First-principles data

Crystal	Symmetry	System	Method	Remark	Result
gaseous Zr(OEt)	-	name: ethoxozirconium	G0W0@ωB97X-D3(BJ)//ωB97X-D3(BJ)	not checked against measurements	binding energy of occupied level 13 (counted from the highest, with levels of like energy grouped) 37.8 eV
bare Rh(111) substrate	-	ordered monolayer of the carboxylic acid C12H22O2 (R-COOH → RCOO* + ½ H2, R = undec-10-enyl), 4.6 × 10¹⁴ molecules/cm², 2 per cell	BEEF-vdW on rev-vdW-DF2 geometries	not checked against measurements	reaction energy per molecule (from the uncoated surface and the gas, negative if favourable) -1.14 eV; work function of the uncoated surface 5.36 eV
RuF5* on Al-terminated RuAl(100) precovered with 14.9 Al*/nm²	-	slab area 1.07 × 10⁻¹⁴ cm² per cell	optB88-vdW//rev-vdW-DF2	the same calculation in rev-vdW-DF2 missed its lab check on clean surfaces; the surface itself rearranges; it may split as it lands; the layer is metastable	adsorption energy (negative if bound) -7.68 eV; change in adsorption energy from the clean surface (positive if weaker) 1.52 eV
antipolar orthorhombic (Pbca) Hf0.5Zr0.5O2 with N on 1.56% of the anion sites and F on 1.56% of the anion sites	-	stress-free, one quasi-random Hf16Zr16O62NF cell	HSE06 on r2SCAN+rVV10 geometries	not checked against measurements	highest filled level relative to the polar Pca21 phase's (aligned at the anions) 0.10 eV; lowest empty level relative to the polar Pca21 phase's (aligned at the anions) -0.17 eV
amorphous oxide of In and Ga in the atomic ratio 3:1	-	O atom (bonded to 3 In; 4.00 Å from the defect) at interstitial H (charge +1; as a hydroxyl; nearest metals Ga at 2.4 Å, In at 2.6 Å, In at 2.7 Å, In at 2.8 Å and In at 3.1 Å)	HSE06 on r2SCAN geometries	such values missed their lab check; a learned potential made the glass	quadrupole coupling C_Q of ¹⁷O 6.98 MHz
MoO2Br2 adsorbed on Mo(321) precovered with 5.4 Si per nm²	-	1.11 nm² cell	r2SCAN+rVV10//rev-vdW-DF2	the same calculation in rev-vdW-DF2 missed its lab check on clean surfaces; it may split as it lands	adsorption energy (negative if bound) -4.53 eV
amorphous oxide of Ga and Zn in the atomic ratio 2:1	-	Ga atom (bonded to 4 O; 3.70 Å from the defect) at an O vacancy (charge +2; the missing O was bonded to 2 Ga and 2 Zn; nearest metals Ga at 2.1 Å, Ga at 2.3 Å, Zn at 2.4 Å, Zn at 2.7 Å and Ga at 3.6 Å)	LAK on r2SCAN geometries	such values missed their lab check; a learned potential made the glass	quadrupole coupling C_Q of ⁷¹Ga -14.6 MHz
theta-Al2O3	C2/m	vacancy of Al next to interstitial H, charge -1, Cs symmetry, atom: the defect's H, with 1 O as neighbours	r2SCAN	-	single-atom (Einstein) wavenumber (stiffest axis, with all other atoms held) 3529 cm-1; single-atom (Einstein) wavenumber (middle axis, with all other atoms held) 888 cm-1; single-atom (Einstein) wavenumber (softest axis, with all other atoms held) 669 cm-1
Al4Sb3As	P-43m	Mn on Al's site, an ordered alloy, in the growth that favours it most, with chemical potentials relative to the elements of -0.43 eV for Mn and -0.3 eV for Al	r2SCAN+rVV10 with HSE06 band edges	not checked against measurements	formation energy with Fermi level at valence band top (charge +1) 1.26 eV; formation energy with Fermi level at valence band top (charge -1) 1.58 eV; formation energy with Fermi level in mid gap 0.86 eV
β-gallium(III) oxide	-	defect pair of sulfur on the oxygen site and zinc on the gallium site (SO–ZnGa), charge +1, on the O site with 3 Ga at 1.84 to 1.94 Å and the Ga site with 6 O at 1.94 to 2.07 Å, atom: Zn with 5 O at 1.96 to 2.14 Å and 1 S at 2.65 Å, part of the defect	HSE06 ΔSCF on r2SCAN geometries	such values missed their lab check, which had only other elements	core-level Zn 2p binding-energy shift (relative to Zn on Ga's site at charge -1) 1.13 eV
amorphous In-Ga-Zn oxide (In:Ga:Zn = 2:1:2)	-	In atom (bonded to 4 O at 2.00 to 2.10 Å) (the higher in coupling of 2 such), defect-free, quenched sample 6	LAK on r2SCAN geometries	such values missed their lab check, which had only other elements; a learned potential made the glass	quadrupole coupling C_Q of ¹¹⁵In 239 MHz
bare rutile TiO2(110)	-	ordered monolayer of the amine C10H6F17N (R-NH2 → RNH2*, R = 1H,1H,2H,2H-perfluorodecyl), 3.49 × 10¹⁴ molecules/cm², 2 per cell	BEEF-vdW on rev-vdW-DF2 geometries	this kind of calculation missed its lab check; sensitive to the slab's thickness; such changes were mostly too negative	change in work function on coating (the step in the vacuum level, with no band bending) -0.70 eV
wurtzite gallium nitride	-	defect pair of arsenic on the nitrogen site and arsenic on the nitrogen site (AsN–AsN), total spin moment of 0 μB in the +2 charge state and 1 μB in the +1 charge state	DD-r2SCAN	such values missed their lab check	relaxation energy (charge +2, from the geometry of charge +1) 0.83 eV; Huang Rhys factor (charge +2, from the geometry of charge +1) 30; effective phonon energy (charge +2, along the +2/+1 configuration coordinate) 24 meV; relaxation energy (charge +1, from the geometry of charge +2) 1.03 eV; Huang Rhys factor (charge +1, from the geometry of charge +2) 43; effective phonon energy (charge +1, along the +2/+1 configuration coordinate) 21 meV
amorphous oxide of In and Zn in the atomic ratio 5:1	-	O atom (bonded to 4 In; 2.92 Å from the defect) at an O vacancy holding one H (charge +1; as H on metal; the missing O was bonded to 3 In; nearest metals In at 2.1 Å, In at 2.3 Å, In at 2.4 Å, Zn at 3.1 Å and In at 3.8 Å)	LAK on r2SCAN geometries	such values missed their lab check; a learned potential made the glass	quadrupole coupling C_Q of ¹⁷O 1.29 MHz
Pca2₁ HfO2 with La on 6.25% and W on 3.12% of the cation sites	-	fully relaxed, single Hf29La2WO64 SQS	r2SCAN	-	mean static permittivity (at fixed strain) 24.2; static permittivity along the long axis a (at fixed strain) 20.8; static permittivity along b (at fixed strain) 27.0; static permittivity along the polar axis c (at fixed strain) 24.7
Si(111)–CH3	-	one impact of a neutral 50 eV Ar atom, normally incident, aim offset 0.1 Å from the highest Si atom, line passing H (2.3 Å above the top) at 0.96 Å and H (2.3 Å above the top) at 0.99 Å, slab 0 K, depth origin at the host's highest atom, increasing downward, negative above	r2SCAN molecular dynamics	one trajectory, not a mean	kinetic energy of the projectile (at 0.8 fs) 50.01 eV; kinetic energy of the projectile (at 5 fs) 49.75 eV; kinetic energy of the projectile (at 9.2 fs) 47.28 eV; kinetic energy of the projectile (at 13.7 fs) 35.61 eV; kinetic energy of the projectile (at 14.7 fs) 32.10 eV; kinetic energy of the projectile (at 19.7 fs) 18.74 eV
decomposition of Si2Cl6* to SiCl2SiCl3* + Cl* over Co/Si-terminated CoSi(100) in the presence of coadsorbed CO (3.4 nm⁻²)	-	slab area 1.17 × 10⁻¹⁴ cm² per cell	r2SCAN+rVV10//rev-vdW-DF2	the same calculation in rev-vdW-DF2 missed its lab check on clean surfaces' barriers; any barrier to entering the layer is left out; the slab's lower magnetic state isn't used	energy of the transition state relative to the gas-phase reactant -1.08 eV
gaseous TeH(NMe2)	-	name: (dimethylamido)hydridotellurium	ωB97M-V//ωB97X-D3(BJ)	not checked against measurements; the ion is at best metastable	adiabatic ionization energy 7.53 eV
amorphous oxide of Ga and Zn in the atomic ratio 1:2	-	O atom (neighbours Ga at 1.88 Å (which has 5 O), Zn at 1.97 Å (4 O), Zn at 1.98 Å (3 O), Zn at 1.98 Å (3 O); 2.61 Å from the defect) at an O vacancy (charge 0; the missing O was bonded to 1 Ga and 2 Zn; nearest metals Ga at 1.5 Å, Zn at 1.5 Å, Zn at 2.1 Å, Ga at 3.2 Å and Zn at 3.4 Å), broadening = 1 eV, energy calibrated to expt. ZnO peak	r2SCAN with a full core hole	not checked against measurements; a learned potential made the glass	peak cross-section of the O K-edge absorption (the only peak) 1.55 Mb
a bilayer of GaSe-type Ga2SSe (Se-Ga-Ga-S from the bottom) on GaS in AbbA CaaC stacking	-	sites lettered from the bottom, anions in capitals, strained to a common lattice	rev-vdW-DF2 with spin-orbit coupling	not checked against measurements	valence band maximum relative to the vacuum above (at 0.17 of the way from Γ to K) -6.159 eV; share of the valence band maximum on layer 1 from the bottom 37 %; share of the valence band maximum on layer 2 from the bottom 63 %; conduction band minimum relative to the vacuum above (at Γ) -4.441 eV; share of the conduction band minimum on layer 1 from the bottom 83 %; share of the conduction band minimum on layer 2 from the bottom 17 %
interstitial hydrogen in the subsurface region of stepped Ru(10-15)	-	most favorable subsurface site in the top 2.15 Å for the most weakly adsorbed atom at a coverage of 9.9 H atoms per nm² (10 per supercell), the rest left on the surface	rev-vdW-DF2	-	largest displacement of a host atom (in the cell, from all its H atoms together) 0.11 Å; strain energy of the host lattice (in the cell, from all its H atoms together) 0.31 eV
extra Cl atom at the dangling bond of a C atom bound to three Si atoms in the vicinity of the Al2O3/4H-SiC(0001) interface	-	1.1 Å from the Al2O3/4H-SiC(000-1) C-face interface (interface 2), on the 4H-SiC side	HISS	one site in one model; the site was built around H, so may be tight; a lower structure may be missing; the passivant doesn't stay bonded at the defect; the defect moves or rebonds away from this site; its depth differs with its charge; not checked against measurements	binding energy (positive if bound) relative to a free Cl atom (charge -1 before and after) 1.32 eV; binding energy (positive if bound) relative to a free Cl atom (Fermi level at mid-gap of 4H-SiC) 1.32 eV; binding energy (positive if bound) relative to a free Cl atom (Fermi level at the CBM of 4H-SiC) 2.96 eV
Zr(CH3C(CH2)CH3)F3 adsorbed on Al-terminated D023-ZrAl3(110)	-	-	RPBE//rev-vdW-DF2	the same calculation in rev-vdW-DF2 missed its lab check	formation energy (against Zr(s), CH4(g), HF(g) and H2(g)) -2.21 eV
extra O atom at an interstitial site near the amorphous HfO2/amorphous In3GaZn2O8 interface	-	in amorphous HfO2, 5.1 Å away from interface 1, relaxed coordination 3 × Hf + 1 × O in charge state +2 and 3 × Hf in charge state -2	HSE06	one site in one model; one charge is only metastable; the glass itself may hold the carrier; the defect moves or rebonds away from this site; a charge may be bound only by the small cell; this method missed its lab check	transition level above valence band of amorphous HfO2 (+1/0) 0.08 eV; transition level below conduction band of amorphous HfO2 (+1/0) 5.48 eV